When BaScBSe4 (P21/m) is calculated with r2SCAN meta-GGA, the quadrupole coupling size (Sc) is 16.1 MHz, the highest NQR line (Sc) is 3.17 MHz, the field gradient Vzz (B) is 0.27 ×10²¹ V/m², the field gradient's asymmetry (B) is 0.27, the quadrupole coupling size (B) is 0.264 MHz and the highest NQR line (B) is 0.133 MHz.

When CaNi₂Sb₂ (C2/m, no. 12) is calculated with r2SCAN meta-GGA, the quadrupole coupling size (Ni) is 8.37 MHz, the highest NQR line (Ni) is 4.19 MHz, the field gradient Vzz (Sb) is 23.7 ×10²¹ V/m², the field gradient's asymmetry (Sb) is 0.03, the quadrupole coupling size (Sb) is 311 MHz and the highest NQR line (Sb) is 93.3 MHz.